Calculated properties

At the HSE06-D3(BJ)//r2SCAN+rVV10 with a ωB97M-V cluster correction level, the reaction P(SiH3)3(g) + Cl* → P(SiH3)2* + SiH3Cl(g) (exchange with a surface group; the two bonds swap partners) at a surface Ge atom on Ge(111)-Cl surface (A = 1.25 nm² per surface cell) (remark: not checked against measurements; a higher saddle may lie on the way; the saddle covers only part of the step) shows an activation barrier (from the adsorbed state) of 1.91 eV, a transition-state energy (relative to the separated reactants) of 1.51 eV, a reverse barrier (from the adsorbed products) of 1.88 eV and an overall barrier (largest rise from any state to a later one, desorption included) of 1.91 eV. According to rev-vdW-DF2//r2SCAN+rVV10, the reaction O-Co(MeCp)* + H2O → O-Co(OH)* + MeCpH (co-reactant's ligand exchange; following O-H* + Co(MeCp)2 → O-Co(MeCp)* + MeCpH; the grafted Co is bonded to one O and one OH of the surface) on α-cristobalite SiO2(101) with 4.9 single silanols per nm² (1.63 nm² cell) (remark: r2SCAN+rVV10 missed its lab check on barriers; a higher saddle may lie on the way; a spin crossing wasn't calculated; the reference surface relaxed to a lower form) has an activation barrier (from the adsorbed state) of 1.59 eV, a transition-state energy (relative to the separated reactants) of 0.31 eV, a reverse barrier (from the adsorbed products) of 0.74 eV and an overall barrier (largest rise from any state to a later one, desorption included) of 2.00 eV.